Calculated properties

Pca2₁ Hf₀.₅Zr₀.₅O₂ with 6.25% Lu on cation sites, compensated by vacancies on 1.56% of O sites, stress-free, one quasi-random Hf15Zr15Lu2O63 cell by HSE06 hybrid DFT (remark: not checked against measurements) => computed band-gap energy (counting any defect levels) 4.99 eV
gas-phase reaction RuH2(CO)4 → RuH2(CO)3 + CO by ωB97M(2)//PBE0-D3(BJ) (remark: this method missed its lab check) => BDE_298 163.8 kJ/mol
amorphous ternary oxide containing indium and zinc in a mole ratio of 1 to 2, Zn atom (bonded to 5 O; 2.96 Å from the defect) at interstitial H (charge -1; as a hydroxyl; nearest metals Zn at 2.4 Å, In at 2.4 Å, In at 2.8 Å, Zn at 3.0 Å and In at 3.0 Å) by r2SCAN meta-GGA (remark: not checked against measurements; a learned potential made the glass; it may ionize in a larger cell; metals trap two of the electrons, and in HSE06 such forms are almost never as stable as charge +1; without the cell's charged background, about 0.2 eV higher per unit of positive charge; with the core hole its sign may differ) => initial-state Zn 1s core-level binding energy shift relative to the Zn average in the defect-free film -0.59 eV, initial-state chemical shift of the Zn 1s XPS binding energy from the same atom's defect-free value 0.11 eV
Ga₂O₃ in the amorphous phase, O atom (bonded to 3 Ga; 3.16 Å from the defect) at interstitial H (charge +1; as a hydroxyl; nearest metals Ga at 2.4 Å, Ga at 2.5 Å, Ga at 2.8 Å, Ga at 3.3 Å and Ga at 3.3 Å) by LAK on r2SCAN geometries (remark: such values missed their lab check; a learned potential made the glass; includes a lasting rearrangement of the glass) => ¹⁷O quadrupole coupling constant (C_Q) 4.52 MHz
P42/nmc tetragonal ZrO₂, Gd on 6.25% of cation sites, compensating O vacancies on 1.56% of O sites, clamped to the polar phase's (001) plane at -1% biaxial strain, in its own lowest orientation, one quasi-random Zr30Gd2O63 cell by HSE06 on r2SCAN+rVV10 geometries (remark: the same calculation in r2SCAN+rVV10 missed its lab check) => ΔE relative to the polar Pca2_1 film 4.9 meV per formula unit
Si-Si bond cleavage in SiH₂(OH)-Si(OH)₃ (a cluster model of silicon) by HF in aqueous solution, 3 further explicit waters, etchant at 1 mol/L, associative path by ωB97M-V/SMD//B3LYP-D4 (remark: this method missed its lab check; the change with temperature is unreliable) => Δ‡G at 80 °C (greatest increase from the reactants or any preceding local minimum, counting those off the path) 93.3 kJ/mol, log₁₀(k_TST/s⁻¹) per bond (80 °C, [etchant] = 1 M) -0.9
amorphous ternary oxide containing indium and zinc in a mole ratio of 1 to 5, O atom (bonded to 1 In and 3 Zn; 3.59 Å from the defect) at interstitial H (charge +1; as a hydroxyl; nearest metals Zn at 2.4 Å, In at 2.8 Å, Zn at 2.8 Å, Zn at 2.8 Å and In at 2.9 Å) by LAK on r2SCAN geometries (remark: such values missed their lab check; a learned potential made the glass; includes a lasting rearrangement of the glass) => ¹⁷O quadrupole coupling constant (C_Q) 1.38 MHz
amorphous Ta₂O₅ surface bearing 4.7 OH groups per nm², tricarbonyl(trimethylenemethane)ruthenium adsorbed on a full inhibitor layer of acetylacetone (enol) (bound by Hacac + OH* → C5H7O2* + H2O; 3.1 per nm²), less one molecule per cell,, 1.27 nm² cell by transition-state theory on HSE06-D3(BJ)//r2SCAN+rVV10 (remark: not checked against measurements; one patch of a glass that a learned potential made; the slab has a lower form; with estimated vibrations) => Arrhenius activation energy of molecular desorption at 250 °C 0.84 eV, common logarithm of k_des in s⁻¹ for the molecularly adsorbed species leaving intact at 150 °C 7.5, common logarithm of k_des in s⁻¹ for the molecularly adsorbed species leaving intact at 250 °C 9.5, common logarithm of k_des in s⁻¹ for the molecularly adsorbed species leaving intact at 350 °C 10.8
(100)-oriented 180° domain boundary in polar orthorhombic HfO₂, space group Pca2_1, with the tetragonal pattern reversed and the polar layers in register, at +2% biaxial strain across the polar axis by r2SCAN+rVV10 => average hafnium bond length within a domain 2.163 Å, d_mean(Hf) at the domain wall 2.168 Å, average Hf bond length in the activated state for wall propagation 2.162 Å
GaN (P63mc), wurtzite structure, in hydrostatic tension by DFT (PBEsol) (remark: not checked against measurements; the crystal gives way abruptly) => ideal strength under isotropic triaxial tension (first maximum of the Cauchy stress) 29.5 GPa, mean linear strain ε_eng at σ_peak 12.5 %
boron monoarsenide (F4̄3m), Te solute atom at an As lattice site, coherent TB on (111),, a rotation twin, charge +1 by PBEsol on rescaled r2SCAN geometries (VASP) (remark: not checked against measurements; uncertain by about 0.005 eV from the potential step across the fault) => dopant segregation energy at the site closest to the fault plane, taken from the side of the polar fault with the lower dopant energy, negative values meaning segregation is favored -0.023 eV
Hf2Ag (I4/mmm), r2SCAN structure by LAK => Fermi velocity averaged over the Fermi surface 6.06 ×10⁵ m/s